Simulation summary

| Crystal | Theory | Remark | log10 of an upper bound on the high-pressure rate constant in s⁻¹ at 200 °C | log10 of an upper bound on the high-pressure rate constant in s⁻¹ at 300 °C | log10 of an upper bound on the high-pressure rate constant in s⁻¹ at 400 °C |
|---|---|---|---|---|---|
| gas-phase reaction TeH(OSiMe3) → TeH + OSiMe3 | a collision-limit estimate on ωB97M(2)//PBE0-D3(BJ) | not checked against measurements; spin-orbit coupling is treated only roughly | -11.9 | -6.8 | -3.2 |
| gas-phase reaction Ru(EtCp)Et(CO)2 → RuEt(CO)2 + EtCp | a collision-limit estimate on r2SCAN-D4//PBE0-D3(BJ) | not checked against measurements | -17.4 | -10.7 | -5.9 |
| the gas-phase reaction [BeH2]2 → 2 BeH2 | a collision-limit estimate on PBE0-D3(BJ) | not checked against measurements | 0.2 | 3.0 | 4.9 |
| gas-phase reaction ReI4 → ReI3 + I | a collision-limit estimate on ωB97M-V//PBE0-D3(BJ) | not checked against measurements; a ground state's spin is unsure | -2.4 | 1.1 | 3.5 |